β-GaS in P63/mmc, #194, atomically thin sheet, layer number N = 1 by PBE+D3(BJ) -> mean distance to the nearest neighbour 2.343 Å, height between the outermost atoms 4.641 Å, lattice constant a 3.587 Å
Cd2MgSe3 in I-4m2, (100) surface, 6.4 Å film by HSE06@PBE -> calculated smallest direct gap 2.599 eV